Calculated properties

According to r²SCAN, Cd on Zn's site at the perfect screw dislocation in zinc telluride (ZnTe) (space group F-43m, cubic) (Burgers vector 1/2⟨110⟩, line along ⟨110⟩, lowest core structure found, one defect per 17.3 Å of line) has a nearest-neighbor distance of Cd at the dislocation core, charge state 0 of 2.80 Å, a Löwdin charge on Cd at the dislocation core in charge state 0 of 1.18 e, a lowest-energy site to core center distance (q = 0) of 2.8 Å and an excess Voronoi volume, in the undecorated dislocation core, of the lowest-energy site for defect charge 0 of 0.4 %.